Computed values

We ran r2SCAN+rVV10 on C7H4EuO5P in Pna21 and found that its electrons per atom (filled shells, Eu 5d) is 1.1, its band centre from the valence band top (filled shells, Eu 5d) is -3.97 eV, its electrons per atom (filled shells, Eu 4f) is 6.2, its band centre from the valence band top (filled shells, Eu 4f) is -1.35 eV, its electrons per atom (filled shells, H 1s) is 0.7 and its band centre from the valence band top (filled shells, H 1s) is -5.35 eV. We ran r²SCAN on Ni5Pt6As in Immm and found that its magnetisation is 0.42 T and its spin polarisation at Fermi level is -64 %. We ran r²SCAN on Hf2Ga2Al3 in C2/m and found that its electrons per atom (filled shells, Al 3p) is 2.1 and its band centre from the Fermi level (filled shells, Al 3p) is -4.00 eV. When Rb3Sr2PaSe6 in C2/m is calculated with r2SCAN+rVV10, the formation energy is -1.88 eV/atom. We ran r2SCAN+U on Mg2NiTa2O8 in C2/c and found that its mean Bader charge (Mg) is 1.75 e, its mean Bader charge (Ni) is 1.41 e, its mean Bader charge (Ta) is 2.98 e and its mean Bader charge (O) is -1.36 e. When Ta2NbPd8 in C2/m is calculated with r²SCAN, the wavelength (dip in reflectance) is 450 nm and the reflectance (dip in reflectance) is 53 %. We ran r²SCAN on Mg2Pt5B in I4mm and found that its volume is 15.8 Å³/atom. When Ba2Pd6SiP in R-3m is calculated with r²SCAN, the electrons per atom (filled shells, Ba 5p) is 6.0, the band centre from the Fermi level (filled shells, Ba 5p) is -13.73 eV, the electrons per atom (filled shells, Pd 4d) is 9.4, the band centre from the Fermi level (filled shells, Pd 4d) is -3.14 eV, the electrons per atom (filled shells, Si 3p) is 3.0 and the band centre from the Fermi level (filled shells, Si 3p) is -3.48 eV. We ran r²SCAN on Ba2BiV2O7(PO4) in P21/c and found that its mean Bader basin volume (Ba) is 23.6 Å³, its mean Bader basin volume (Bi) is 17.0 Å³, its mean Bader basin volume (V) is 7.5 Å³, its mean Bader basin volume (P) is 3.0 Å³ and its mean Bader basin volume (O) is 15.5 Å³. We ran r²SCAN on Sc2RhGe2 in C2/m and found that its unscreened plasma energy of free electrons is 2.64 eV, its least unscreened plasma energy over polarisations is 2.09 eV, its lowest plasmon is 16.87 eV, its sunlight absorbed by an opaque piece is 49 %, its daylight through a 10 nm film is 27 % and its width of hyperbolic range is 0.00 eV. When K2AgZnBr5 in Cmc21 is calculated with r2SCAN+rVV10, the calculated least direct gap is 2.51 eV. We ran r²SCAN on RuRh6Zn in P4/mmm and found that its width of hyperbolic range is 0.00 eV and its mean interband ε2 from 800 to 2500 nm is 101.